Calculated properties

- orthorhombic CsPbBr3 (Pnma), (120) surface: r2SCAN+rVV10 γ_surf 0.3 J/m2
- orthorhombic La3CBi (Pnma, No. 62), (010) surface plane: r2SCAN γ_surf 0.8 J/m2